Calculated properties

formula & space group & case & functional & remark & result \\
\hline
HgGa$_4$P$_4$Te & R3m, #160 & (0001) biaxial strain, ε$_∥$ = -3.6%, ε$_⊥$ = 0 & r2SCAN meta-GGA & - & mean nearest-neighbour distance 2.359 angstrom; minimum first-shell distance around Ga 2.324 angstrom; longest Ga bond length in the first coordination shell 2.579 angstrom \\
In$_3$B$_3$As$_4$Sb$_2$ & P3m1, #156 & - & DFT-LDA & doubtful: it includes the strain energy of another functional's geometry & E$_{form}$ 0.35 eV per atom \\
PbZn4S3Se2 & C2/m & - & r2SCAN meta-GGA & - & average volume per atom 19.9 Å³/atom \\
Cs$_2$AuBr & Fm$\bar{3}$m, #225 & - & PBEsol+SOC & - & average electron effective mass 0.39 m0 \\
PtSe$_2$O$_8$ & C2/m, #12 & - & optB88-vdW & - & average electron effective mass 1.81 m0 \\
C$_2$F$_6$O$_3$ & P$\bar{1}$, #2 & - & HSE06+D3(BJ) & - & calculated band-gap energy 7.79 eV \\
La$_2$Pt$_2$Cd & C2/m, #12 & - & SG4 & - & average volume per atom 23.2 Å³/atom \\
ordered Rb$_{0.5}$Na$_{0.5}$InSi & P4mm, #99 & - & PET-MAD-S 1.6 (machine-learned potential) & - & elastic stiffness coefficient c$_{44}$ 11.95 GPa; ν (Hill average) 0.266; speed of sound (longitudinal, polycrystalline) 3.202 km/s; polycrystalline shear wave velocity 1.807 km/s; Debye characteristic temperature from elastic data 195.8 K \\